DFT results

HSE06 predicts that BaRuVO6 (space group P312) has a calculated bandgap energy of 2.3 eV.
r2SCAN+U gives RaMnF5 (space group P212121) a calculated bandgap energy of 1.9 eV.